Sc2PtCd intermetallic (Fm-3m)
functional: r2SCAN
heat of formation: -0.79 eV per atom

lutetium bismuth telluride (LuBiTe) (P4/nmm)
functional: r2SCAN+rVV10, for the best-conducting or the mean polarisation
first plasmon energy Ep (best-conducting or mean polarisation): 16.66 eV

sodium lutetium scandium oxide (Na2LuScO4) (P2/m)
functional: HSE06, of the electrons alone, at long wavelengths
birefringence: 0.199
real part of the refractive index: 1.817

cotunnite-type SnCl2 (Pnma)
functional: r2SCAN+rVV10
ω_max(Γ) without LO-TO splitting: 254 cm⁻¹
position of the strongest Raman peak between 120 and 400 cm⁻¹: 202 cm⁻¹
dS/dΩ of the strongest Raman line within 120–400 cm⁻¹: 634.4 10⁻⁹ per cm and steradian
differential Raman cross-section per unit volume summed over all non-LO lines between 120 and 400 cm⁻¹: 1589.6 10⁻⁹ per cm and steradian
fraction of the full spectrum's integrated Raman intensity due to the strongest line from 120 to 400 cm⁻¹: 27 %

H2ILiSr (P4mm)
functional: r2SCAN
net magnetization: 0.00 μ_B/atom

CeN2TeTh (P3m1)
functional: r2SCAN
crystallographic density Dx: 8.25 g/cc
ΔE vs. competing phases: 87 meV/atom
cohesive energy of the solid: 6.20 eV per atom

KHCO3 (P21/c)
functional: HSE06
theoretical minimum direct band gap: 7.20 eV

potassium sodium lithium telluride (K2Na2Li2Te5) (Imm2)
functional: r2SCAN
theoretical bandgap energy: 0.46 eV